Simulation summary

Calculations on the Oᵢ⁰ defect in monoclinic Ga₆N₅As (space group Cm) (24-atom supercell, referenced to the pure elements) with DFT (r2SCAN) yield an E_f of -0.4 eV. With DFT (PBEsol), we obtain for the Vac_Pd⁰ defect (site 1 of 6) in tetragonal Pd₁₅AuSn₄ (space group P4/mmm) (40-atom supercell, referenced to the pure elements) an E_f of 1.3 eV. With DFT (r2SCAN), we obtain for the Vac_Mo⁰ defect in tetragonal Zr₂MoAu (space group P4/mmm) (32-atom supercell, referenced to the pure elements) an E_f of 1.4 eV. With mBEEF, we obtain for the Vac_Ru⁰ defect (next to 4 Nb and 8 Ru) in tetragonal TaNbRu₅Co (space group P4/mmm) (32-atom supercell, referenced to the pure elements) (remark: doubtful: it includes the strain energy of another functional's geometry) an E_f of 2.5 eV. With DFT (PBEsol), we obtain for the Vac_Se⁰ defect (site 1 of 2) in monoclinic yttrium(III) selenide (space group C2/m) (30-atom cell, Y-rich growth conditions) an E_f of 0.8 eV. Calculations on a neutral N-on-P antisite in Al5NP4 (space group I-4) (30-atom cell, from the pure elements) with rMS-RPBEl (remark: doubtful: it includes the strain energy of another functional's geometry) yield an E_f of -0.1 eV. With r2SCAN+D3(BJ), we obtain for a neutral Zn vacancy in Y2ZnAl (space group Amm2) (24-atom cell, from the pure elements) an E_f of 1.9 eV. Calculations on the Va_V⁰ defect (site 4 of 7) in orthorhombic V₁₅Co (space group Cmmm) (32-atom cell, Co-rich growth conditions) with r2SCAN+rVV10 yield an E_f of 3.0 eV. With TM, we obtain for the Fe_Ir⁰ defect in tetragonal NbFeIr₂ (space group P4/mmm) (32-atom supercell, referenced to the pure elements) (remark: doubtful: it includes the strain energy of another functional's geometry) an E_f of 1.1 eV. With DFT-LDA, we obtain for the Vac_N⁰ defect (next to 3 Hf and 2 Zr) in orthorhombic Hf₂ZrN₄ (space group Cmcm) (42-atom supercell, referenced to the pure elements) (remark: doubtful: it includes the strain energy of another functional's geometry) an E_f of 3.8 eV. Calculations on the Oᵢ⁰ defect in tetragonal WOI₃ (space group P4₂/mnm) (40-atom supercell, referenced to the pure elements) with DFT-LDA (remark: doubtful: it includes the strain energy of another functional's geometry) yield an E_f of -2.1 eV. With hybrid DFT (HSE06), we obtain for the Vac_Ge⁰ defect (site 1 of 4) in rhombohedral ordered Sn₀.₂Ge₀.₈S₀.₄Se₀.₆ (space group R3m) (40-atom supercell, referenced to the pure elements) (remark: doubtful: it includes the strain energy of another functional's geometry) an E_f of -0.1 eV. Calculations on a neutral P vacancy (site 1 of 3) in Ga7P3AsSb3 (space group P1) (42-atom cell, from the pure elements) with DFT (r2SCAN) yield an E_f of 3.4 eV. Calculations on the Vac_Cl⁰ defect in cubic potassium hexachloromanganate(II) (space group Im3̄m) (44-atom supercell, referenced to the pure elements) with hybrid DFT (HSE06) (remark: doubtful: it includes the strain energy of another functional's geometry) yield an E_f of 4.4 eV. With DFT-LDA, we obtain for the Vac_Cs⁰ defect in orthorhombic ordered Cs₀.₅Rb₀.₅C (space group Pnma) (32-atom supercell, referenced to the pure elements) (remark: doubtful: it includes the strain energy of another functional's geometry) an E_f of 3.3 eV. With DFT-LDA, we obtain for the Vac_Ga⁰ defect (site 1 of 3) in trigonal Ga₃BN₃P (space group P3m1) (32-atom supercell, referenced to the pure elements) (remark: doubtful: it includes the strain energy of another functional's geometry) an E_f of 6.3 eV.